DFT results

uncovered Pt(111) substrate, one impact of a neutral 4 eV Xe atom, angle to normal: 45°, impact parameters: 1.72 Å and 1.99 Å (two top-layer Pt atoms), slab temperature: 0 K; r2SCAN molecular dynamics (remark: not checked against measurements; one trajectory, not a mean); Xe kinetic energy after reflection: 2.70 eV; ratio of outgoing to incoming kinetic energy for scattered xenon: 67.5 %; final polar angle of the scattered Xe atom relative to the surface normal: 61 deg; θ_scat of reflected Xe (measured from the incident direction): 74 deg
the reaction CO2* → CO* + O* on Mo(110) precovered with 5.3 C per nm², 1.12 nm² cell; rev-vdW-DF2 (remark: this method missed its lab check on clean surfaces' barriers; the surface itself rearranges; the layer has a lower arrangement that the search missed); activation energy from the adsorbed reactant: 0.54 eV